Simulation summary

Task: estimate the rev-vdW-DF2//PBE0-D3(BJ) result for the gas-phase reaction RhH(CO)4 → Rh(CO)4 + H (remark: not checked against measurements).
Answer: ΔH_298K of reaction 278.1 kJ mol⁻¹